Compound  System  Theory  Shortest bond from adsorbate Al to surface Cu [Å]  Al-C bond length within the adsorbate [Å]  Longest Al-O bond length within the adsorbate [Å]  O-C bond length within the adsorbate [Å]  Longest C-C bond length within the adsorbate [Å]  Longest C-F bond length within the adsorbate [Å]
Al(hfac)(CH3) adsorbed on Cu(111)  hfac: hexafluoroacetylacetonate  rev-vdW-DF2  2.59  1.96  1.88  1.28  1.54  1.36